Simulation summary

Crystal  Method  Remark  Energy change on segregation from the lowest-energy site in bulk Ir (negative if energetically favourable) [eV]
N grain boundary diffusion along the Σ9 (221)[1$\bar{1}$0] symmetric tilt boundary in fcc Ir  RPBE  the same calculation in r2SCAN missed its lab check  -1.08